DFT results

## GaN grown in a hydrogen ambient (10^−2 bar, 1250 °C, anion share 0.9) with Sr at a doping level of 10^15.3 cm⁻³ and given a post-growth anneal at 800 °C
VASP (PBEsol) results
remark: hydrogen from H2 or its compound with the anion, whichever gives it the lower chemical potential
acceptor level E$_{A}$: 0.514 eV